First-principles data

We ran transition-state theory with Eckart tunneling on PW6B95-D3(BJ)//ωB97X-D3(BJ) on the gas-phase insertion reaction of SiF2 with BBr3 giving BBr2SiBrF2 (remark: the same calculation in ωB97M-V missed its lab check on rates; may be far slower at low pressure) and found that its log₁₀ of the second-order rate constant (cm³ molecule⁻¹ s⁻¹) in the infinite-pressure limit at 100 °C is -14.8, its log₁₀ of the second-order rate constant (cm³ molecule⁻¹ s⁻¹) in the infinite-pressure limit at 200 °C is -14.7, its log₁₀ of the second-order rate constant (cm³ molecule⁻¹ s⁻¹) in the infinite-pressure limit at 300 °C is -14.5 and its log₁₀ of the second-order rate constant (cm³ molecule⁻¹ s⁻¹) in the infinite-pressure limit at 400 °C is -14.4.